the Ti-Mo-Rh compound Ti$_{3}$MoRh in I4mm was studied in r²SCAN, where its gravimetric H$_{2}$ uptake in the first step equals 0.38 %.

the Zr-Ru-Zn compound Zr$_{8}$Ru$_{3}$Zn in P422 was studied in r²SCAN, where its gravimetric H$_{2}$ uptake in the first step equals 0.37 %.

Within r²SCAN, the Zr-Ni compound Zr$_{7}$Ni$_{3}$ in P6$_{3}$mc is found to have a gravimetric H$_{2}$ uptake in the first step of 0.49 %.

Within r²SCAN, Sc6Ni2Ru in Immm is found to have a gravimetric H$_{2}$ uptake in the first step of 0.83 %.